First-principles data

amorphous In-Ga-Zn oxide (In:Ga:Zn = 5:1:6), In atom (bonded to 4 O; to 5 O without the defect; 2.48 Å from the defect) at an O vacancy (charge +2; the missing O was bonded to 3 In and 1 Ga; nearest metals In at 2.4 Å, In at 2.5 Å, Ga at 2.6 Å, In at 2.8 Å and Zn at 3.4 Å)
functional: LAK on r2SCAN geometries
remark: such values missed their lab check, which had only other elements; a learned potential made the glass
quadrupole coupling constant C_Q of ¹¹⁵In: -211 MHz

clean (10-10)-oriented AlN surface, reaction AsH3(g) → AsH2* + H* (dissociative adsorption; AsH2 goes to the Al atom and H to the N atom) at two bonded surface atoms (bare Al and bare N), 1.23 nm² supercell
functional: transition-state theory on r2SCAN+rVV10
remark: this method missed its lab check on barriers
base-10 logarithm of the forward reaction rate (s⁻¹ per vacant site) for the gaseous reactant at 1 Torr and 1100 °C: 4.2
base-10 logarithm of the forward reaction rate (s⁻¹ per vacant site) for the gaseous reactant at 1 Torr and 1350 °C: 4.3
base-10 logarithm of the forward reaction rate (s⁻¹ per vacant site) for the gaseous reactant at 1 Torr and 1600 °C: 4.3
base-10 logarithm of the forward reaction rate constant (s⁻¹) from the adsorbed complex at 1100 °C: 11.1
base-10 logarithm of the forward reaction rate constant (s⁻¹) from the adsorbed complex at 1350 °C: 11.5
base-10 logarithm of the forward reaction rate constant (s⁻¹) from the adsorbed complex at 1600 °C: 11.9

amorphous In-Ga-Zn oxide (In:Ga:Zn = 3:1:1), In atom (neighbours O at 2.11, 2.14, 2.16, 2.21, 2.28 and 2.44 Å; nearest metal Ga at 3.15 Å; 3.12 Å from the defect) at interstitial H (charge +1; as a hydroxyl; nearest metals Zn at 2.2 Å, In at 2.4 Å, In at 2.6 Å, Ga at 2.6 Å and In at 2.9 Å)
functional: HSE06 ΔSCF on r2SCAN geometries
remark: not checked against measurements; a learned potential made the glass; without the cell's charged background, about 0.2 eV higher per unit of positive charge
In 3d core-level shift (CLS) from the mean In binding energy in the pristine film: 0.25 eV

amorphous mixed oxide of indium, gallium and zinc in the atomic proportions 1:4:1, Ga atom (bonded to 4 O at 1.83 to 1.89 Å) (the lower in coupling of 2 such), defect-free, melt-quenched sample 4
functional: r2SCAN
remark: such values missed their lab check; a learned potential made the glass
⁷¹Ga C_Q: 12.0 MHz
quadrupolar asymmetry parameter ηQ: 0.29

zinc-blende CdTe, point defect Ta_{Cd}
functional: r2SCAN+rVV10 with HSE06 band edges
remark: a charge may not be stable; a further charge may be stable
maximum stable charge state: 3 e

Sc/Mo co-substituted Pca2₁ HfO2 (Sc on 6.25% of cation sites, Mo on 3.12% of cation sites), unstressed, one Hf29Sc2MoO64 special quasi-random structure, single-domain, long axis labelled 1, positive 3 along the polarization relative to the fluorite parent phase
functional: HSE06
remark: not checked against measurements
elastic stiffness constant C44: 95 GPa
elastic stiffness constant C55: 82 GPa
elastic stiffness constant C66: 126 GPa

bare (0001)-oriented cobalt surface, surface Co atom (bonded to 9 Co, and to C of the adsorbate; 0.1 Å above the adsorbate-free surface's top heavy atom) beside intact adsorbed Pt(MeCp)Me3, adsorbed at an areal density of 1.19/nm²
functional: RPBE ΔSCF on r2SCAN+rVV10 geometries
remark: its lab check passed, but had no case like this; its calibration, in a metal, may not carry over; at best metastable, as a reacted form is lower; about the mean of a spin-split line
Co 2p3/2 binding energy (referenced to the Fermi level, calibrated to one measured line): 778.16 eV

hydrogen abstraction from CH3CH2OH* by acac*, yielding CH3CH2O* and Hacac*, on Cu(111), Hacac: acetylacetone (enol), acac: acetylacetonate
functional: harmonic transition-state theory on optB88-vdW//rev-vdW-DF2
remark: the same calculation in rev-vdW-DF2 missed its lab check on barriers; a lower minimum lies just before the saddle
log10 k_fwd (s⁻¹ per site, unit coverages) at 200 °C: 11.8
log10 k_fwd (s⁻¹ per site, unit coverages) at 300 °C: 11.7
log10 k_fwd (s⁻¹ per site, unit coverages) at 400 °C: 11.6

Ca and Hf co-doped wurtzite Al0.67Sc0.33N (8.33% and 8.33% of cation sites, respectively), 0 GPa, one Al24Sc16Hf4Ca4N48 quasirandom supercell, spatially uniform +P to −P switching through P6_3/mmc
functional: r2SCAN
remark: the same calculation in r2SCAN+rVV10 missed its lab check; real films switch at far lower fields
theoretical intrinsic coercivity from the steepest slope of the polarization-reversal path, forward: 9.1 MV/cm
intrinsic coercive field for backward switching, from the steepest slope of the energy path: 7.8 MV/cm

CH2CH(CH2)O(ads) → CH2CH(CH)O(ads) + H(ads) on the Ir(100) surface
functional: rev-vdW-DF2
remark: this method missed its lab check
ETS − EIS, with the adsorbed reactant as initial state: 0.62 eV

a free-standing (101) film of 6 cation layers cut from tetragonal (P42/nmc) Hf0.5Zr0.5O2, indexed on a 3.6 × 3.6 × 5.2 Å cell, Hf and Zr in alternate planes, 1×2 cell, bare, doped with 1 Si for Hf per 90 Å² cell, dopants in the middle layers
functional: one-shot HSE06 on r2SCAN+rVV10 orbitals and geometries
remark: not checked against measurements
Si substitution energy referenced to α-cristobalite (taken up) and monoclinic HfO2 (given off): 0.930 eV per Si

ordered Hf0.5Zr0.5O2 (Pc, #7), La_{Zr}–W_{Hf} center, polar orthorhombic phase, alternating Hf/Zr (001) layers, charge state +1
functional: r2SCAN
q_Bader(O) for one atom 0.9 Å from the defect center: -1.18 e
q_Bader(O) for one atom 2.1 Å from the defect center: -1.14 e
q_Bader(O) for one atom 2.2 Å from the defect center: -1.30 e
q_Bader(O) for one atom 2.6 Å from the defect center: -1.25 e
q_Bader(O) for one atom 2.7 Å from the defect center: -1.26 e
q_Bader(O) for one atom 2.9 Å from the defect center: -1.32 e

free-standing (100) slab of polar orthorhombic (Pca21) HfO2 with 6 cation layers, P ∥ c, bare 1×2 slab cell, 1 Al-for-Hf and 1 F-for-O substitutions per 51 Å², dopants in the cation layer just below the surface
functional: LDA on r2SCAN+rVV10 geometries
remark: the same calculation in r2SCAN+rVV10 missed its lab check; includes a lasting rearrangement of the host; the doped film is only metastable with the dopants in the middle; includes a rearrangement of a face with the dopants in the middle
dopant site energy relative to the mid-film position (negative = more stable): -0.597 eV per Al

amorphous Ga-Zn mixed oxide with a molar Ga-to-Zn ratio of 1:1, Ga atom (bonded to 4 O; 3.57 Å from the defect) at an O vacancy (charge 0; the missing O was bonded to 1 Ga and 3 Zn; nearest metals Zn at 1.4 Å, Zn at 1.8 Å, Zn at 2.1 Å, Ga at 2.2 Å and Ga at 3.5 Å)
functional: LAK on r2SCAN geometries
remark: such values missed their lab check; a learned potential made the glass
⁷¹Ga C_Q: -10.3 MHz

NiAl (Pm-3m, #221), random substitution of aluminum by germanium, 6.1 defects per 100 lattice sites, i.e. 12% of the Al sublattice
functional: PBEsol
density ρ: 6.44 g cm⁻³
(V − V_perfect)/V_perfect at equal number of lattice sites (uncertainty ≥ 0.5 pp): 0.8 %

bromine-passivated Si(100)-2×1 surface with a single Br on every dimer atom, C atom (in CH3; bonded to 3 H, and to Si of the surface) of reacted AlMe2Cl (split into CH3AlBrCl (with Br from the slab, with no bond to the surface) and CH3 (on Si)), adsorbed at an areal density of 0.85/nm²
functional: HSE06 ΔSCF on r2SCAN+rVV10 geometries
remark: its lab check passed, but had no case like this; other products may be lower
C 1s core ionization energy (relative to the vacuum level of the surface with no adsorbate, calibrated using one experimental peak): 288.67 eV

alpha-As2Se3, point defect I_{Se}, Wyckoff position 4e, coordinated by 2 As at 2.43 Å on average
functional: r2SCAN+rVV10
nearest-neighbour I–As distance, charge state +1: 2.67 Å
iodine displacement from the lattice site in the +1 charge state: 0.19 Å
nearest-neighbour I–As distance, charge state 0: 2.68 Å
iodine displacement from the lattice site in the 0 charge state: 0.35 Å

Br-adsorbed GaAs(110) (θ = 4.4 Br/nm², initially adsorbate-free surface), reaction HBr(g) → Br(surface) + 1/2 H2(g), 1.35 nm² surface cell
functional: RPBE//r2SCAN+rVV10
remark: r2SCAN+rVV10 missed its lab check on metals; a rebuilt layer, which a real surface needn't reach
integral reaction energy at this coverage, averaged from zero coverage: -0.67 eV

transition state for inward diffusion of O at NiSi(010) with mixed Ni/Si termination, axes b < a < c, the most weakly bound atom of an adsorbed layer of 10.4 O atoms/nm² (6 per cell), with the others left on the surface, between its most stable site up to 2.15 Å deep and that 2.15 to 4.3 Å deep
functional: rev-vdW-DF2
maximum host-atom displacement induced by all O atoms in the cell: 1.26 Å
total strain energy of the substrate in the simulation cell, arising from all its O atoms: 4.16 eV

reaction of [WO(OH)3(H2O)2] with H3PO4 in water to give [WO(H2PO4)(OH)2(H2O)2] and H2O, ligand, in any protonation state: phosphate
functional: r2SCAN-D4/SMD//B3LYP-D4 with no outer waters
remark: not checked against measurements, and ωB97M-V/SMD's mean absolute error on binding constants is 9.3 log units
logarithmic equilibrium constant log K at 25 °C: 6.9

bare MgO(100), ligand transfer O* + TaF5 → O-TaF4* + F*, which hands F to a top Mg atom (originally bonded to 5 O), 1.41 nm² cell
functional: RPBE//r2SCAN+rVV10
remark: not checked against measurements; a higher saddle may lie on the way; a lower path may exist; the saddle may be that of another motion
activation barrier relative to the adsorbed state: 2.24 eV
transition-state energy vs. reactants at infinite separation: 0.57 eV
reverse reaction barrier: 0.11 eV

ordered ZnSe0.25S0.75 (P-43m, #215), point defect Ir_{Zn}, ordered phase of the alloy
functional: HSE06
nearest-neighbour Ir–S distance, charge state +2: 2.25 Å
iridium displacement from the lattice site in the +2 charge state: 0.15 Å
nearest-neighbour Ir–S distance, charge state +1: 2.30 Å
iridium displacement from the lattice site in the +1 charge state: 0.09 Å
nearest-neighbour Ir–S distance, charge state 0: 2.36 Å
iridium displacement from the lattice site in the 0 charge state: 0.05 Å

reaction MoO2(acac)2* → MoO2(CH3C(O)CHC(CH2)O)(acac)* + H* on Mo(321) precovered with 9.0 NH per nm², 1.67 nm² cell, acac: acetylacetonate
functional: optB88-vdW//rev-vdW-DF2
remark: the same calculation in rev-vdW-DF2 missed its lab check on clean surfaces' barriers; the layer rearranges into a higher form than its reference, and a lower one may exist; the search may have missed a lower arrangement of the layer; the clean surface was searched harder than the layer; it binds differently on the clean surface
transition-state destabilisation relative to the clean surface, both energies referenced to the gas (positive = less stable): 2.98 eV

Ni3Al (Pm-3m, #221), Br diffusing interstitially, the diffusing bromine pushes a host nickel atom off its site and takes its place along the way
functional: PBEsol + harmonic transition-state theory on rescaled r2SCAN geometries and vibrations
remark: not checked against measurements; run without spin, though r2SCAN would give the crystal moments; the small cell strains the interstitial, raising its energy; the small cell strains the saddle, raising its energy; most of the impurity would be trapped at vacancies, so a measured diffusivity would be lower
log10 of the diffusion coefficient in m²/s at 100 °C: -19.3
log10 of the diffusion coefficient in m²/s at 400 °C: -13.6
log10 of the diffusion coefficient in m²/s at 800 °C: -11.0
activation energy for diffusion from the Arrhenius slope at 400 °C: 0.94 eV
log10 of the diffusion pre-exponential factor D0 (m²/s) at 400 °C: -6.6